1. ordered Mg0.8Hg0.2S (#160), temperature: 300, mass of: Hg, mass: 24.3: Boltzmann equation in the hybrid HSE06, with Hg's mass set to 24.3 mean lattice thermal conductivity at 300 K by the Boltzmann equation in HSE06, with one element's mass changed 13.57 W/(m K), lattice thermal conductivity in its best direction at 300 K by the Boltzmann equation in HSE06, with one element's mass changed 15.67 W/(m K), lattice thermal conductivity in its worst direction at 300 K by the Boltzmann equation in HSE06, with one element's mass changed 9.35 W/(m K), ratio of the best direction's lattice thermal conductivity to the worst's at 300 K by the Boltzmann equation in HSE06, with one element's mass changed 1.68, mean lattice thermal conductivity with one isotope of each element at 300 K by the Boltzmann equation in HSE06, with one element's mass changed 13.99 W/(m K), mean width of the phonons, as a share of their frequency, at 300 K by the Boltzmann equation in HSE06, with one element's mass changed 1.50 %
2. BiGa2Se4 (#126), temperature: 300, grain: 20, mass of: Se, mass: 127.6: Boltzmann equation in r2SCAN+rVV10, with Se's mass set to 127.6 share of the lattice thermal conductivity that is tunnelling between modes at 300 K by the Boltzmann equation in r2SCAN, with one element's mass changed 4.89 %, share of the heat-carrying phonons' scattering that is by four-phonon collisions at 300 K by the Boltzmann equation in r2SCAN, with one element's mass changed 7.0 %, free path beyond which half of the heat is carried at 300 K by the Boltzmann equation in r2SCAN, with one element's mass changed 57.5 nm, lattice thermal conductivity along a at 300 K by the Boltzmann equation in r2SCAN, with one element's mass changed 1.94 W/(m K), lattice thermal conductivity along b at 300 K by the Boltzmann equation in r2SCAN, with one element's mass changed 1.94 W/(m K), lattice thermal conductivity along c at 300 K by the Boltzmann equation in r2SCAN, with one element's mass changed 4.10 W/(m K)
3. Sc3Ni4Ge4 (Immm): DFT-r2SCAN width of the hyperbolic range of photon energy 0.00 eV, chroma C* 2, lightness L* 76, redness a* -1, yellowness b* 1, least plasma energy over polarisations 2.11 eV
4. scheelite-type LaAsO4: r2SCANh calculated band gap 6.10 eV
5. MgTi2O5 (#15), temperature: 300: DFT-r2SCAN lattice thermal conductivity along c at 300 K by the Boltzmann equation in r2SCAN 7.95 W/(m K)
6. MnCo3Ga4 (#8): DFT-r2SCAN volume 12.8 Å³/atom
7. Mg(OH)F (#62): DD-r2SCANH calculated band gap 9.99 eV
8. CrMnAs2 (#31): OFR2 formation energy -0.30 eV/atom
9. LiCrTiO4 (#74): r2SCAN+U volume 10.3 Å³/atom
10. NdCrO3 (#62): r2SCAN+U density 7.02 g/cm³, energy above competing phases -116 meV/atom; vs measured: density = 7.088 g/cm³ (perovskite, from unit-cell volume)
11. Pd13Ge2 (#2), (212) surface plane: r2SCAN+rVV10 surface energy 1.70 J/m2
12. Sc8TiN6 (#148): DFT-r2SCAN phonon-limited resistivity at 300 K 28.1 μΩ cm
13. Ag2In2GeS6 (Cc): perturbation theory (r2SCAN) electronic permittivity, as AMSET was given it 6.0
14. Os2TaAl (Fm-3m), gap: HSE06, wavelength: 365, period: 100, width: 30, height: 200: r2SCAN, with independent particles film's refractive index n at 365 nm 5.51, film's extinction coefficient k at 365 nm 3.10
15. Ca3Hg (Pnma): DFT-r2SCAN (remark: the magnetic order is undecided) net magnetic moment 0.01 μB/atom
16. ordered Mg0.75Zn0.25Se (#121), temperature: 300, grain: 20: DFT-r2SCAN lattice thermal conductivity in its best direction at 300 K by the Boltzmann equation in r2SCAN 15.06 W/(m K), mean lattice thermal conductivity with one isotope of each element at 300 K by the Boltzmann equation in r2SCAN 15.76 W/(m K), share of the heat-carrying phonons' scattering that is by four-phonon collisions at 300 K by the Boltzmann equation in r2SCAN 14.0 %, free path beyond which half of the heat is carried at 300 K by the Boltzmann equation in r2SCAN 140.2 nm, lattice thermal conductivity along a at 300 K by the Boltzmann equation in r2SCAN 15.06 W/(m K), lattice thermal conductivity along b at 300 K by the Boltzmann equation in r2SCAN 15.06 W/(m K)
17. PrScO3 (Pnma): DFT-HSE06 (remark: 4f levels left out) calculated least direct gap 6.10 eV; vs measured: band gap = 4.74 eV
18. Sc2V3O8 (#12): DFT-r2SCAN volume 11.4 Å³/atom
19. Hf3InN (#63): phonons alone in r2SCAN, at 300 K mean free path of electrons at 300 K in r2SCAN 5.8 nm
20. Sc2GeSe (#166): DFT-r2SCAN product of λ and the phonons' mean square energy in r2SCAN, with any correction for spin-orbit coupling 79 meV², logarithmic mean energy of the phonons that couple 21.8 meV
21. Er5GeS5 (C2/m): DFT-r2SCAN phonon-limited resistivity at 300 K along the best direction in r2SCAN, with any correction for spin-orbit coupling 23.93 μΩ cm
22. MgZr5N6 (#12): r2SCAN+rVV10 resistivity times mean free path 12.3 10⁻¹⁶ Ω m², resistivity times mean free path, along the best axis 9.7 10⁻¹⁶ Ω m², resistivity times mean free path, along the worst axis 17.2 10⁻¹⁶ Ω m², spin polarisation of the current, negative for the minority spin 0.00 %
23. Cs3P7 (#76): DFT-r2SCAN volume 35.4 Å³/atom
24. MgTaN2 (#141): r2SCAN, at 300 K with vibrations volume at 300 K with vibrations by r2SCAN 10.29 Å³ per atom
25. cubic perovskite BaSnO3: DFT-r2SCAN static dielectric constant 18.3; vs measured: static permittivity = 18 (perovskite, 298 K)
26. MnSn2 (#140), (110) surface plane: DFT-r2SCAN surface energy 0.68 J/m2
27. SrLa4Ni6In11 (Cmmm): DFT-r2SCAN bulk modulus 76 GPa
28. PmZn3 (#194): DFT-r2SCAN formation energy -0.34 eV/atom
29. CaAl2SnAs4 (#121): DFT-HSE06 calculated band gap 1.72 eV
30. Hf2Pt3 (#63): r2SCAN+rVV10 net magnetic moment 0.00 μB/atom
31. FeIr7 (#225), (211) surface plane: DFT-r2SCAN surface energy 2.89 J/m2
32. CrF3 (#167): r2SCAN+U largest atomic moment 2.40 μB, magnetisation 0.00 T, lead of parallel spins over the best other order -7 meV per magnetic atom; vs measured: ordered moment = 3 μB (rhombohedral VF3 type, for Cr, neutron diffraction)